glassy InGaZnO4, O atom (bonded to 1 In, 1 Ga and 2 Zn; 2.98 Å from the defect) at an O vacancy holding one H (charge +1; as H on metal; the missing O was bonded to 2 Ga and 1 Zn; nearest metals Ga at 1.8 Å, Zn at 2.0 Å, Ga at 2.8 Å, In at 2.9 Å and In at 3.4 Å) / HSE06 on r2SCAN geometries (remark: such values missed their lab check; a learned potential made the glass; includes a lasting rearrangement of the glass) / ¹⁷O NMR quadrupolar coupling parameter C_Q: -3.57 MHz